Computed values

F2 Ni1 S2 Se4 (Cm) | PET-MAD-S 1.6 (machine-learned potential) (remark: doubtful: it includes the strain energy of another functional's geometry) | enthalpy of mixing ΔH_mix from the P-1 end members NiS6F2 and NiSe6F2 14.43 meV atom⁻¹
F2 Ni1 S1 Se5 (P1) | BEEF-vdW (remark: doubtful: it includes the strain energy of another functional's geometry) | enthalpy of mixing ΔH_mix from the P-1 end members NiS6F2 and NiSe6F2 4.327 meV atom⁻¹